Simulation summary

At the DFT (PBE) level, BaSrF2Cl2 (space group Imma) (+1.5% uniaxial strain along [001]) shows a volume of 22.6 Å³ per atom.
According to LAK, Sc2CuSiN4 (space group P-6m2) (remark: doubtful: it includes the strain energy of another functional's geometry) has an energy of formation of -0.76 eV per atom.